DFT results

We ran HSE03 on rhombohedral nickel gallium oxide NiGaO₃ (100) [R3̄, rhombohedral] (film thickness 8.2 Å) and found that its theoretical band-gap energy is 1.22 eV. When tetragonal MnGa₃ intermetallic [P4₂/mnm, tetragonal] is calculated with vdW-DF2, the largest local spin magnetic moment μ_spin is 0.995 μB. When a neutral tin vacancy (V_Sn) in a sheet of copper tin chloride Cu₂SnCl₆ (supercell size: 36 atoms) is calculated with vdW-DF2, the net spin magnetic moment per cell is 4 μB and the largest local spin magnetic moment μ_spin is 0.372 μB. We ran AM05 on monoclinic ruthenium platinum oxide RuPtO₄ [P2₁/c, monoclinic] and found that its near-Fermi-level density of states (DOS, window half-width ≈ 0.4 eV) is 0.497 states/eV per atom.